{"compound": "Nb2C", "space_group": "Pnma, No. 62", "method": "rev-vdW-DF2", "D(E) averaged from about 0.4 eV below to about 0.4 eV above E_F [states/eV per atom]": 0.505}
{"compound": "Sr3IrN3", "space_group": "P63/m", "system": "neutral Ir interstitial, 28-atom cell, from the pure elements", "method": "MACE-MPA-0 (machine-learned potential)", "defect formation energy [eV]": 1.54}
{"compound": "Nb2IrCo3", "space_group": "P63/mmc, No. 194", "method": "r2SCAN+rVV10", "enthalpy of formation [eV atom⁻¹]": -0.16}
{"compound": "ordered Hf0.5Ti0.5O2", "space_group": "Pnc2, No. 30", "system": "V_Ti× defect, cell size N_atoms = 24", "method": "AM05", "total spin moment per cell [μ_B]": 4, "maximum spin magnetic moment on a single atom [μ_B]": 0.684}
{"compound": "MgCd2S3(0 1 0) surface", "space_group": "Immm, No. 71", "system": "10.7 Å thin film", "method": "DFT (r2SCAN)", "electron affinity χ [eV]": 4.05}
{"compound": "VCo3", "space_group": "Pm-3m, No. 221", "system": "Au_Co defect, 1 out of 24", "method": "hybrid DFT (HSE06)", "D(E) averaged from about 0.4 eV below to about 0.4 eV above E_F [states/eV per atom]": 0.425}
{"compound": "BaSrPd2P2", "space_group": "P-3m1", "method": "DFT (PBEsol)", "remark": "without LO-TO splitting", "highest phonon wavenumber at q = 0 (without LO–TO splitting) [cm⁻¹]": 298}
{"compound": "Ba2FeNbO6", "space_group": "Fm-3m, No. 225", "system": "Ta_Nb defect, 1 out of 4", "method": "DFT (r2SCAN)", "remark": "not the ground state", "substitution energy E_sub [eV]": -0.58}
{"compound": "Ga4Al2PSb5", "space_group": "R3, No. 146", "method": "PBEsol+D3(BJ)", "theoretical VBM–CBM gap [eV]": 0.00}
{"compound": "ordered NbWS3.5Te0.5", "space_group": "P3m1, No. 156", "system": "Ta_W defect (site 2 of 2), 1 out of 6", "method": "GFN1-xTB (tight binding)", "D(E) averaged from about 0.4 eV below to about 0.4 eV above E_F [states/eV per atom]": 0.761}
{"compound": "VNi2Ga", "space_group": "Fm-3m", "system": "(110) surface, 6.1 Å film", "method": "DFT (r2SCAN)", "average nearest-neighbor distance [Å]": 2.421, "vertical distance between the film's topmost and bottommost nuclei [Å]": 4.175, "minimum interatomic distance [Å]": 2.383}
{"compound": "BaAsF", "space_group": "C2/m, No. 12", "method": "r2SCAN+rVV10", "cell volume per atom [A^3/atom]": 24.3}
{"compound": "CsSr2SbO5", "space_group": "Immm, No. 71", "method": "HSE12", "photon energy at which the absorption coefficient reaches 10 μm⁻¹ [eV]": 5.936, "reflectivity at 589 nm [%]": 8.544, "refractive index at a wavelength of 589 nm": 1.826, "extinction coefficient at 589 nm": 0.000, "refractive index at a wavelength of 193 nm": 2.216, "extinction coefficient at 193 nm": 0.425}
{"compound": "Mo2CuAl9", "space_group": "P312, No. 149", "system": "Cu_Mo× defect (next to 9 Al and 3 Cu), 36-atom cell, μ_i = μ_i(pure element)", "method": "hybrid DFT (HSE06)", "remark": "doubtful: it includes the strain energy of another functional's geometry", "defect formation energy [eV]": -0.09}
{"compound": "Hf5Ge3", "space_group": "P63/mcm, No. 193", "system": "W_Hf defect (8-fold site), 1 out of 20", "method": "hybrid DFT (HSE06)", "D(E) averaged from about 0.4 eV below to about 0.4 eV above E_F [states/eV per atom]": 0.386}
{"compound": "CoIn6", "space_group": "P4/mmm, No. 123", "system": "Mg_In defect (site 2 of 3), 1 out of 24", "method": "hybrid DFT (HSE06)", "D(E) averaged from about 0.4 eV below to about 0.4 eV above E_F [states/eV per atom]": 0.481}
{"compound": "PuSi(0 0 1) surface", "space_group": "Pnma, No. 62", "system": "11.2 Å thin film", "method": "hybrid DFT (HSE06)", "E_vac − E_F [eV]": 3.57}
{"compound": "Ba2ZnO2Cl2", "space_group": "C2/m, No. 12", "system": "V_Ba× defect, cell size N_atoms = 28", "method": "EV93", "total spin moment per cell [μ_B]": 1.996, "maximum spin magnetic moment on a single atom [μ_B]": 0.491}
{"compound": "LaZn3Si", "space_group": "Fmm2, No. 42", "method": "DFT (r2SCAN)", "cell parameter a [Å]": 5.929, "b [Å]": 5.943, "cell parameter along the c axis [Å]": 10.64, "density [g cm⁻³]": 6.433, "average nearest-neighbor distance [Å]": 2.627, "Si–neighbour distance averaged over the 5 closest atoms [Å]": 2.537}
{"compound": "Hf2Zr5C7", "space_group": "R-3m", "system": "neutral Hf vacancy, 42-atom cell, from the pure elements", "method": "hybrid DFT (HSE06)", "remark": "doubtful: it includes the strain energy of another functional's geometry", "defect formation energy [eV]": 10.91}
{"compound": "VOs", "space_group": "Pm-3m, No. 221", "system": "Vac_Os× defect, cell size N_atoms = 32", "method": "SCAN+rVV10", "D(E) averaged from about 0.4 eV below to about 0.4 eV above E_F [states/eV per atom]": 0.826, "near-E_F spin polarization [%]": 43.13, "total spin moment per cell [μ_B]": 10.71, "maximum spin magnetic moment on a single atom [μ_B]": 0.973}
{"compound": "KLi2As", "space_group": "R-3m, No. 166", "method": "DFT (LDA)", "theoretical largest spacing between adjacent energy levels near the Fermi level [eV]": 0.348, "theoretical energy separation between the highest filled and lowest empty states [eV]": 0.348}
{"compound": "Mo4MgAl19", "space_group": "P1, No. 1", "system": "mid pair", "method": "r2SCAN+SOC", "D(E) averaged from about 0.4 eV below to about 0.4 eV above E_F [states/eV per atom]": 0.212}
{"compound": "In3Se(11-20) surface", "space_group": "R-3m, No. 166", "system": "7.8 Å thin film", "method": "vdW-DF3-opt1", "E_vac − E_F [eV]": 4.15}
{"compound": "KInGe2O6", "space_group": "C2/c", "system": "(001) surface, 5.4 Å film", "method": "r2SCAN+D3(BJ)-ATM", "electron affinity χ [eV]": 4.68}
{"compound": "Hg2TeBr3", "space_group": "P21/c", "system": "neutral Te-on-Hg antisite (4-fold site), 24-atom cell, from the pure elements", "method": "N12", "remark": "doubtful: it includes the strain energy of another functional's geometry", "defect formation energy [eV]": 1.17}
{"compound": "cubic Y2O3", "space_group": "Ia-3, No. 206", "system": "Sn_Y defect (site 1 of 2), 1 out of 16", "method": "evGW@r2SCAN", "theoretical largest spacing between adjacent energy levels near the Fermi level [eV]": 3.003, "theoretical energy separation between the highest filled and lowest empty states [eV]": 1.681, "observed": "undoped Y2O3 (Ia-3): band gap 5.7 eV"}
{"compound": "SrTeF6(1 0 0) surface", "space_group": "C2/m, No. 12", "system": "8.9 Å thin film", "method": "DFT (r2SCAN)", "γ_surf [J/m2]": 0.10}
{"compound": "BiSb3Te6(0 1 0) surface", "space_group": "P21/m, No. 11", "system": "6.4 Å thin film", "method": "DFT (PBEsol)", "γ_surf [J/m2]": 0.40}
{"compound": "AuTlBr4", "space_group": "C2/m, No. 12", "system": "two-dimensional structure, layer count 2", "method": "DFT (r2SCAN)", "electron affinity χ [eV]": 5.82}
{"compound": "MgCo6GaC2", "space_group": "Fm-3m, No. 225", "system": "V_C× defect, 40-atom cell, μ_i = μ_i(pure element)", "method": "r2SCAN+rVV10", "defect formation energy [eV]": 0.98}
{"compound": "CaRhN", "space_group": "P4/mmm", "method": "PET-MAD-S 1.6 (machine-learned potential)", "cell volume per atom [A^3/atom]": 16.1}